| compound | symmetry | case | method | remark | shortest Nb–Al bond length at peak stress among bonds present in the unstrained crystal [angstrom] | longest Nb-Al distance at maximum stress among pairs that are neighbours in the undeformed lattice [angstrom] | d_min(Al–Al) at peak stress (neighbor pairs of the unstrained lattice) [angstrom] | d_max(Al–Al) at peak stress over the neighbour pairs of the undeformed lattice [angstrom] |
|---|---|---|---|---|---|---|---|---|
| NbAl3 | I4/mmm | D022 structure, under a constant hydrostatic tension of 2 GPa, in tension along [100], other stresses relaxed, stress and strain counted from the hydrostatic state | DFT (r2SCAN) | past the first instability in r2SCAN | 2.79 | 3.13 | 2.85 | 3.08 |